CdHfO3 in C2/m was studied in DFT (r2SCAN), where its mean distance between the hafnium site and the 6 closest atoms equals 2.104 Å.
Hf6CN5 in C2/m was studied in DFT (PBEsol), where its mean distance between the hafnium site and the 6 closest atoms equals 2.256 Å.
Within DFT (PBEsol), HfSnSi2O8 in Pm is found to have a mean distance between the hafnium site and the 6 closest atoms of 2.043 Å.
Within DFT (PBE), NbHf3O8 in P2/m is found to have a mean distance between the hafnium site and the 6 closest atoms of 2.091 Å.
Within DFT (PBE), ZrHf5N6 in C2/m is found to have a mean distance between the hafnium site and the 6 closest atoms of 2.265 Å.
Hf3CrN4 in C2/m was studied in DFT (PBEsol), where its mean distance between the hafnium site and the 6 closest atoms equals 2.213 Å.
ordered HfGe0.5Si0.5O4 in C2/m was studied in DFT (LDA), where its mean distance between the hafnium site and the 6 closest atoms equals 2.040 Å.